When α-Ti (P63/mmc) is calculated with PBEsol+DMFT, the largest screened d-shell local moment in the paramagnetic phase is 0.166 Bohr magnetons, the largest instantaneous d-electron local moment is 1.680 Bohr magnetons and the m*/m_band is 1.214.
When orthorhombic LaTaFeSn2 (Cmme, No. 67) ((1,1) superlattice) is calculated with PBEsol+DMFT, the largest screened d-shell local moment in the paramagnetic phase is 2.414 Bohr magnetons and the largest instantaneous d-electron local moment is 2.645 Bohr magnetons.
We ran PBEsol+DMFT on orthorhombic CrFePt2 (Pmm2, No. 25) (remark: not the ground state) and found that its largest screened d-shell local moment in the paramagnetic phase is 3.727 Bohr magnetons and its largest instantaneous d-electron local moment is 3.923 Bohr magnetons.
When monoclinic HfNbSi2C4 (Pm, No. 6) ((1,1) superlattice) is calculated with PBEsol+DMFT, the largest screened d-shell local moment in the paramagnetic phase is 0.125 Bohr magnetons, the largest instantaneous d-electron local moment is 1.644 Bohr magnetons and the m*/m_band is 1.061.